KVF₃ (potassium vanadium trifluoride) (space group Pm3̄m, cubic) (at the lattice parameters of KMgF₃) was studied in PBEsol, where its mean nearest-neighbour distance equals 2.157 Å and its mean distance between the vanadium site and the 6 closest atoms equals 1.992 Å.
copper rhodium oxide (CuRhO₂) (space group R3̄m, rhombohedral) (at the lattice parameters of CuAlO₂) was studied in PBEsol, where its mean nearest-neighbour distance equals 1.805 Å and its mean distance between the rhodium site and the 6 closest atoms equals 1.962 Å.